Calculated properties

LaAg3P2S8 [C2/c] by r2SCAN -> RMS atomic displacement (Ag, a axis, 298 K) 0.161 Å, square root of the b-axis mean-square displacement of Ag at 298 K 0.181 Å, u_rms of Ag along c at 298 K 0.166 Å, RMS atomic displacement (La, a axis, 298 K) 0.130 Å, square root of the b-axis mean-square displacement of La at 298 K 0.112 Å, u_rms of La along c at 298 K 0.111 Å
CoAsS [Pca21] by r2SCAN -> RMS atomic displacement (S, a axis, 298 K) 0.058 Å, square root of the b-axis mean-square displacement of S at 298 K 0.059 Å, u_rms of S along c at 298 K 0.059 Å
Ca2LaRuO6 [Pc] by r2SCAN -> RMS atomic displacement (Ca, a axis, 298 K) 0.083 Å, square root of the b-axis mean-square displacement of Ca at 298 K 0.078 Å, u_rms of Ca along c at 298 K 0.087 Å, RMS atomic displacement (La, a axis, 298 K) 0.082 Å, square root of the b-axis mean-square displacement of La at 298 K 0.077 Å, u_rms of La along c at 298 K 0.081 Å
PdSiSeS2 [C2/m] by r2SCAN+rVV10 -> RMS atomic displacement (Se, a axis, 298 K) 0.133 Å, square root of the b-axis mean-square displacement of Se at 298 K 0.090 Å, u_rms of Se along c at 298 K 0.107 Å, RMS atomic displacement (S, a axis, 298 K) 0.146 Å, square root of the b-axis mean-square displacement of S at 298 K 0.088 Å, u_rms of S along c at 298 K 0.110 Å
Ti2VO4 [Fdd2] by r2SCAN+U -> RMS atomic displacement (Ti, a axis, 298 K) 0.064 Å, square root of the b-axis mean-square displacement of Ti at 298 K 0.069 Å, u_rms of Ti along c at 298 K 0.056 Å, RMS atomic displacement (V, a axis, 298 K) 0.057 Å, square root of the b-axis mean-square displacement of V at 298 K 0.064 Å, u_rms of V along c at 298 K 0.063 Å
InAlMoO6 [P42nm] by r2SCAN -> u_rms of In along c at 298 K 0.056 Å, √⟨u_⊥c²⟩ of In at 298 K 0.071 Å, u_rms of Al along c at 298 K 0.058 Å, √⟨u_⊥c²⟩ of Al at 298 K 0.068 Å, u_rms of Mo along c at 298 K 0.049 Å, √⟨u_⊥c²⟩ of Mo at 298 K 0.057 Å
Ba7Rh(BO3)6 [R-3] by r2SCAN -> u_rms of O along c at 298 K 0.100 Å, √⟨u_⊥c²⟩ of O at 298 K 0.108 Å
Sr3P6O6N8 [P-3] by r2SCAN -> u_rms of Sr along c at 298 K 0.094 Å, √⟨u_⊥c²⟩ of Sr at 298 K 0.101 Å, u_rms of P along c at 298 K 0.066 Å, √⟨u_⊥c²⟩ of P at 298 K 0.061 Å, u_rms of O along c at 298 K 0.075 Å, √⟨u_⊥c²⟩ of O at 298 K 0.091 Å
SrGa2(P2O7)2 [P-1] by r2SCAN -> RMS atomic displacement (Sr, a axis, 298 K) 0.143 Å, square root of the b-axis mean-square displacement of Sr at 298 K 0.084 Å, u_rms of Sr along c at 298 K 0.111 Å, RMS atomic displacement (Ga, a axis, 298 K) 0.066 Å, square root of the b-axis mean-square displacement of Ga at 298 K 0.068 Å, u_rms of Ga along c at 298 K 0.069 Å
La3CuO2S3 [Pnma] by r2SCAN -> RMS atomic displacement (La, a axis, 298 K) 0.079 Å, square root of the b-axis mean-square displacement of La at 298 K 0.073 Å, u_rms of La along c at 298 K 0.080 Å, RMS atomic displacement (Cu, a axis, 298 K) 0.105 Å, square root of the b-axis mean-square displacement of Cu at 298 K 0.110 Å, u_rms of Cu along c at 298 K 0.107 Å
CuCoF7 [Imma] by r2SCAN+U -> RMS atomic displacement (Cu, a axis, 298 K) 0.072 Å, square root of the b-axis mean-square displacement of Cu at 298 K 0.078 Å, u_rms of Cu along c at 298 K 0.129 Å, RMS atomic displacement (Co, a axis, 298 K) 0.090 Å, square root of the b-axis mean-square displacement of Co at 298 K 0.090 Å, u_rms of Co along c at 298 K 0.123 Å
ordered Mg0.25Zn0.75O [Cm] by r2SCAN -> RMS atomic displacement (O, a axis, 298 K) 0.085 Å, square root of the b-axis mean-square displacement of O at 298 K 0.082 Å, u_rms of O along c at 298 K 0.082 Å